DFT results

A15 Mo<sub>3</sub>Si (#223), -3% isotropic strain within the (001) plane by PET-OMAD-S (machine-learned potential) → energy relative to the unstrained cell 47.55 meV/atom, mean in-plane stress, positive in tension -18.69 GPa
Li<sub>6</sub>TaBiO<sub>8</sub> (#42), -1% axial strain in the [010] direction by PBEsol → energy relative to the unstrained cell 0.427 meV/atom, uniaxial stress, positive in tension -1.406 GPa